compound & case & theory & excitation energy from the lowest to the next electron configuration found at 0.5 Å [eV] & excitation energy from the lowest to the next electron configuration found at 0.6 Å [eV] & excitation energy from the lowest to the next electron configuration found at 0.7 Å [eV] & excitation energy from the lowest to the next electron configuration found at 0.8 Å [eV] & excitation energy from the lowest to the next electron configuration found at 0.9 Å [eV] & excitation energy from the lowest to the next electron configuration found at 1 Å [eV] \\
\hline
an isolated pair of neutral C and Zr atoms & lowest electronic state found & scalar-relativistic r²SCAN & 0.35 & 0.11 & 0.17 & 0.42 & 0.61 & 0.17 \\